Calculated properties

| Crystal | Space group | Functional | Calculated energy gap [eV] |
|---|---|---|---|
| Sr2ScGaO5 | Ima2 | r2SCAN | 3.4 |
| Bi7Ge8TaTe20 | Cm | HSE06 | 0.4 |
| BaTi(AsO4)2 | C2/m | HSE06 | 4.4 |
| YAl3N4 | Cm | r2SCAN | 3.0 |